When LuBiO<sub>4</sub> in P2/c, #13 is calculated with DFT (r2SCAN), the bulk modulus is 147 GPa.